## Sn3FeRe2 in Cmmm
DFT-HSE06 results
remark: doubtful
cell volume per atom: 19.9 Å³ per atom